non-crystalline SiO2 carrying 4.1 OH per nm² of surface, S atom (in CH3O3S; bonded to 3 O and C) of the adsorbed product of the step OH* + MeSO3H → O3SMe* + H2O, coverage = 0.69/nm2
functional: HSE06 ΔSCF on r²SCAN+rVV10 geometries
remark: not checked against measurements; one small patch, and a learned potential made the glass; the surface is metastable, as it has a lower form; the product may have lower forms
core-level S 2p3/2 binding-energy shift (relative to S bonded to 3 O and C in gaseous MeSO3H): 0.05 eV